Calculations on La5Cu2Zn5 [C2/m] with r2SCAN meta-GGA yield an electrons per atom (filled shells, La 5d) of 2.6, a band centre from the Fermi level (filled shells, La 5d) of -1.68 eV, an electrons per atom (filled shells, La 4f) of 0.2, a band centre from the Fermi level (filled shells, La 4f) of -1.16 eV, an electrons per atom (filled shells, Cu 3d) of 9.7 and a band centre from the Fermi level (filled shells, Cu 3d) of -3.26 eV.
With r2SCAN+rVV10, we obtain for Sr14Sn3As12 [R3] a bulk over shear modulus of 1.60, a longitudinal sound speed of 4.02 km/s, a transverse sound speed of 2.35 km/s, a mean sound speed of 2.60 km/s, a Debye temperature of 251 K and a minimum lattice thermal conductivity of 0.51 W/(m K).
With r2SCAN+U+rVV10 shifted to the HSE06 gap, we obtain for TlScVCl6 [No. 163] a refractive index at long wavelengths of 1.84, an electronic permittivity of 3.37, a refractive index at 589 nm of 1.88, a birefringence at long wavelengths of 0.004, a birefringence at 589 nm of 0.001 and a Abbe number of 22.
With r2SCAN+rVV10, we obtain for SrBiSb [No. 63] a formation energy of -0.77 eV/atom.
Calculations on HfTi2Nb2 [No. 11] with r2SCAN meta-GGA yield a nearest neighbours (Ti–Nb) of 2.59 Å, a nearest neighbours (Nb–Nb) of 2.67 Å and a nearest neighbours (Hf–Nb) of 2.87 Å.
With r2SCAN+U, we obtain for Sr3Mn4O12 [No. 164] a magnetisation of 0.10 T and a spin polarisation at Fermi level of -96 %.
Calculations on YIn(BO3)2 [No. 148] with r2SCAN meta-GGA yield a bulk modulus of 160 GPa.
Calculations on RbAcSiO4 [P21/m] with r2SCAN meta-GGA yield a volume of 18.5 Å³/atom.
Calculations on C17H13BrN4O2S [No. 2] with r2SCAN+rVV10 yield an electron effective mass of 11.00 m_e.
With r2SCAN meta-GGA, we obtain for ScRuZn4 [No. 216] a reflectance (450 nm) of 57 %, a reflectance (550 nm) of 59 %, a reflectance (633 nm) of 53 % and a reflectance (650 nm) of 51 %.
With r2SCAN meta-GGA, we obtain for Sc3FeC4 [No. 71] a unscreened plasma energy of free electrons of 2.16 eV, a lowest plasmon of 21.62 eV, a sunlight absorbed by an opaque piece of 55 %, a daylight through a 10 nm film of 33 % and a mean interband ε2 from 800 to 2500 nm of 21.
Calculations on La3Rh2Cu2Si4 [No. 71] with r2SCAN meta-GGA yield a width of hyperbolic range of 0.00 eV and a mean interband ε2 from 800 to 2500 nm of 34.
With r2SCAN meta-GGA, we obtain for EuNi2SiP [No. 107] a volume of 15.0 Å³/atom.
Calculations on MoFe3 [No. 225] with r2SCAN + SOC yield an orbital moments (spins along a, Mo) of 0.005 μB.
With r2SCAN+rVV10 shifted to the HSE06 gap, we obtain for C10H15NO2 [No. 2] a refractive index at 589 nm (at 26° from b) of 1.57, a refractive index at 589 nm (at 23° from c) of 1.75 and a refractive index at 589 nm (at 27° from a) of 1.91.
With r2SCAN meta-GGA, we obtain for Sc4ZnSnN2 [No. 187] a resistivity times mean free path along worst axis of 69.2 ×10⁻¹⁶ Ω m².